Simulation summary

a ScNi$_2$Cu$_4$(101) slab (I4/mmm, no. 139) (slab thickness = 3.7 Å) was studied in PBEsol+DMFT, where its largest long-lived d-shell local moment in the paramagnetic state equals 0.172 μ_B, its largest instantaneous d-shell magnetic moment equals 0.985 μ_B and its quasiparticle mass enhancement factor m*/m$_b$ equals 1.400.